Calculated properties

When the neutral Pd vacancy (V_Pd) in Y2Pd2Al (P4/mbm) (30-atom cell, chemical potentials of the pure elements) is calculated with HSE06 (remark: doubtful: it includes the strain energy of another functional's geometry), the defect formation enthalpy ΔHf is 1.8 eV.

When the LaScNi2Si2(11-20) surface (P-3m1) (4.1 Å thick) is calculated with r²SCAN, the electron work function is 3.4 eV.

When a Ti atom occupying a Nb lattice site (Ti_Nb) (14-fold site) in Nb3N (Pnma) (substitution level 1/24) is calculated with N12 (remark: doubtful: it includes the strain energy of another functional's geometry), the substitutional energy is -0.3 eV.

We ran HSE06 on a W atom occupying a Ge lattice site (W_Ge) in Ti4Co7Ge6 (Im-3m) (substitution level 1/12) and found that its average DOS within approximately ±0.4 eV of the Fermi level is 0.293 states/eV per atom.

When the neutral Mg vacancy (V_Mg) (8-fold site) in Mg10LaPd2 (P-1) (26-atom cell, chemical potentials of the pure elements) is calculated with HSE06 (remark: doubtful: it includes the strain energy of another functional's geometry), the defect formation enthalpy ΔHf is 0.7 eV.

We ran r²SCAN+D3(BJ)+SOC on Cs2AuBr7 (I4/mmm) (remark: doubtful: it includes the strain energy of another functional's geometry) and found that its heat of formation is -1.2 eV per atom.

We ran PBEsol on LaCe3Ni4Bi4 (P-43m) and found that its cell volume per atom is 23 Å3/atom.

We ran HSE06 on a neutral Si-on-Ge antisite (next to 2 Ge and 2 Sn) in SnGe2Si4 (Imm2) (28-atom cell, from the pure elements) (remark: doubtful: it includes the strain energy of another functional's geometry) and found that its defect formation enthalpy ΔHf is 0.1 eV.

We ran EV93 on a two-dimensional (2D) nanosheet of AsSeCl (C2/m) (2L) and found that its electron affinity χ is 4.3 eV.

We ran r²SCAN+SOC on neutral antisite Au on the Pd sublattice (Au_Pd) in Pd3Au3Ag (P63/m) (28-site supercell) (remark: doubtful: the average over energy may be far from the value at the Fermi level itself, and can even change the other way) and found that its average DOS within approximately ±0.4 eV of the Fermi level is 0.497 states/eV per atom.

When the neutral Ca vacancy (V_Ca) in Ca2Pt3AgGe4 (P-4m2) (30-site supercell) is calculated with r²SCAN, the average DOS within approximately ±0.4 eV of the Fermi level is 0.424 states/eV per atom.

When the BaMg3(0001) surface (P63/mmc) (8.0 Å thick) is calculated with PET-MAD-S 1.6 (machine-learned potential) (remark: doubtful: the cell, or its vacuum, may be too small for this result), the surface energy γ is 0.5 J/m2.